DFT results

r²SCAN+rVV10 predicts that the lanthanum iridium iodide LaIrI [P4/nmm, no. 129] has a crystal density of 8.64 g/cm^3, a cohesive energy of 5.48 eV per atom and a DOS(EF) of 0.453 per eV per atom.
DFT (r2SCAN) gives intermetallic AcNi2Al5 [Immm, no. 71] a shear modulus of 67 GPa and a tensile modulus of 163 GPa.
DFT (r2SCAN) predicts that intermetallic Co5NiPt2 [P4/mmm, no. 123] has an average volume per atom of 12.1 Å³/atom.
DFT-PBE predicts that intermetallic MnBe2 [P63/mmc, no. 194] has a calculated energy gap of 0.00 eV.
DFT (r2SCAN) gives the titanium cobalt silicide TiCo2Si2 [I4/mmm, no. 139] a magnetization M of 0.00 μB/atom.
r²SCAN+U predicts that the barium vanadium oxide BaV4O9 [P2/c, no. 13] has a magnetization M of 0.00 μB/atom.
r²SCAN+U gives the rubidium titanium iodide RbTiI3 [Pnma, no. 62] (remark: the magnetic order is undecided) a magnetization M of 0.40 μB/atom.
r²SCAN+rVV10 gives the lead europium telluride PbEu3Te4 [Pmmm, no. 47] a crystal density of 7.02 g/cm^3, an energy relative to competing phases of 13 meV atom⁻¹, a cohesive energy of 4.13 eV per atom and a DOS(EF) of 0.06 per eV per atom.
DFT (r2SCAN) gives intermetallic YBi3 [P63/mmc, no. 194] a crystal density of 9.82 g/cm^3, an energy relative to competing phases of 207 meV atom⁻¹, a cohesive energy of 3.10 eV per atom and a DOS(EF) of 0.52 per eV per atom.
DFT (r2SCAN) predicts that the sodium chromium vanadium oxide NaCrVO6 [C2, no. 5] has a crystal density of 2.63 g/cm^3, an energy relative to competing phases of 28 meV atom⁻¹ and a cohesive energy of 5.05 eV per atom.
DFT-PBEsol gives intermetallic Zr2NiAl3 [P63/mmc, no. 194] (compare: mixture) a band gap calculated with the PBEsol functional of 0.00 eV.
DFT (r2SCAN) predicts that Na2Ba2B10O17(OH)2 [C2, no. 5] has a magnetization M of 0.00 μB/atom.